Calculated properties

## L21 SnPd2Ti
r2SCAN results
density of electronic states g(E) within roughly 0.4 eV on either side of the Fermi level: 0.600 states/eV per atom

## InZn4Ba2Ge3 (No. 115), cadmium incorporated on the indium sublattice (CdIn), sublattice concentration 1/4
r2SCAN+D3(BJ)-ATM+SOC results
density of electronic states g(E) within roughly 0.4 eV on either side of the Fermi level: 0.277 states/eV per atom

## La6RuIr2Rh (R3)
HISS results
density of electronic states g(E) within roughly 0.4 eV on either side of the Fermi level: 0.448 states/eV per atom

## InCa5 (No. 123), neutral native indium interstitial (In_i), supercell of 24 atoms
PBEsol results
density of electronic states g(E) within roughly 0.4 eV on either side of the Fermi level: 0.985 states/eV per atom

## Ti3Zr3Ge2Si (No. 189)
PBEsol results
density of electronic states g(E) within roughly 0.4 eV on either side of the Fermi level: 0.734 states/eV per atom

## MnCoAl12 (Amm2)
optB86b-vdW results
density of electronic states g(E) within roughly 0.4 eV on either side of the Fermi level: 0.346 states/eV per atom

## Ti2CrGe2 (No. 127), tungsten incorporated on the titanium sublattice (WTi), sublattice concentration 1/12
HSE12 results
density of electronic states g(E) within roughly 0.4 eV on either side of the Fermi level: 0.281 states/eV per atom

## La2Pt2Ge3 (P21/m), Ca substituting for La (9-fold site), 1 in 8
rev-vdW-DF2 results
density of electronic states g(E) within roughly 0.4 eV on either side of the Fermi level: 0.413 states/eV per atom

## BiHf4Sc4As3 (No. 107)
HSE06 results
density of electronic states g(E) within roughly 0.4 eV on either side of the Fermi level: 0.551 states/eV per atom

## Ta4V5WC5 (P3m1)
r2SCAN results
density of electronic states g(E) within roughly 0.4 eV on either side of the Fermi level: 0.408 states/eV per atom

## Ba2Mg4In3Ga (P-4m2), neutral B interstitial, 30-atom cell
HSE06 results
density of electronic states g(E) within roughly 0.4 eV on either side of the Fermi level: 0.467 states/eV per atom

## Ga3Zn4Ba2Ge (No. 21), neutral gallium-site vacancy (VGa) (5-fold site), supercell of 30 atoms
PBEsol results
density of electronic states g(E) within roughly 0.4 eV on either side of the Fermi level: 0.460 states/eV per atom

## WV3SeTe7 (Cm), neutral O interstitial, 36-atom cell
SOGGA11 results
remark: doubtful
density of electronic states g(E) within roughly 0.4 eV on either side of the Fermi level: 0.532 states/eV per atom
spin polarization near the Fermi level: -2.32 %
total spin magnetic moment of the cell: 2.013 μB
maximum site-projected spin moment: 0.824 μB

## TaHf3Sc4N8 (No. 166), zirconium incorporated on the hafnium sublattice (ZrHf), sublattice concentration 1/6
PBEsol results
density of electronic states g(E) within roughly 0.4 eV on either side of the Fermi level: 0.257 states/eV per atom

## BiMoTi2 (No. 123), tantalum incorporated on the titanium sublattice (TaTi), sublattice concentration 1/16
HSE06 results
density of electronic states g(E) within roughly 0.4 eV on either side of the Fermi level: 0.479 states/eV per atom

## InAu2Sb (Cm)
PBEsol results
remark: doubtful
density of electronic states g(E) within roughly 0.4 eV on either side of the Fermi level: 0.350 states/eV per atom